Simulation summary

At the r²SCAN+rVV10 level, a Pca2_1 Hf₀.₅Zr₀.₅O₂ (101) slab in vacuum (8 cation layers) (polar axis c, Hf and Zr in alternate planes, with 1 × (Cl⁻ added on the positive face and H⁺ added on the negative face) per 37 Å² cell) (remark: not checked against measurements) shows an average cation Bader charge in cation layer 7 (counted from the positive polar surface) of 2.67 e and an average cation Bader charge in cation layer 8 (counted from the positive polar surface) of 2.60 e.